According to r2SCAN shifted to the HSE06 gap, tetragonal NH4KI2 (#141) has an index of refraction at 589 nm for light polarized perpendicular to the c-axis of 1.75 and a RI at 589 nm (along c) of 1.74.
At the r2SCAN shifted to the HSE06 gap level, orthorhombic Ca3H5Cl (#63) shows a refractive index na at 589 nm of 2.01, a b-axis refractive index at 589 nm of 1.99 and a RI at 589 nm (along c) of 2.02.
At the r2SCAN+rVV10 shifted to the HSE06 gap level, monoclinic RbZnPS4 (#11) shows a b-axis refractive index at 589 nm of 2.06, a RI (λ = 589 nm, ⊥ ab plane) of 2.07 and a refractive index na at 589 nm of 2.24.
According to r2SCAN+rVV10 shifted to the HSE06 gap, rhombohedral HoInSe2 (#166) has an index of refraction at 589 nm for light polarized perpendicular to the c-axis of 3.31 and a RI at 589 nm (along c) of 3.67.
According to r2SCAN shifted to the HSE06 gap, orthorhombic CaSnO3 has a refractive index na at 589 nm of 1.95, a b-axis refractive index at 589 nm of 1.95 and a RI at 589 nm (along c) of 1.96.
At the r2SCAN+rVV10 shifted to the HSE06 gap level, monoclinic Na2Tl3Br5 (#12) shows a refractive index at 589 nm in a direction 46° from the a axis of 2.11, a b-axis refractive index at 589 nm of 2.14 and a principal index of refraction at λ = 589 nm with vibration direction 15° from c of 2.18.
At the r2SCAN shifted to the HSE06 gap level, triclinic Li2Pd(SO4)2 (#2) shows a principal index of refraction at λ = 589 nm with vibration direction 17° from c of 1.64, a refractive index at 589 nm in a direction 29° from the b axis of 1.82 and a refractive index at 589 nm in a direction 18° from the a axis of 1.88.
At the r2SCAN+rVV10 shifted to the HSE06 gap level, monoclinic Na4PbSi2Se6 (#5) shows a RI (λ = 589 nm, ⊥ ab plane) of 2.51, a b-axis refractive index at 589 nm of 2.67 and a refractive index na at 589 nm of 2.68.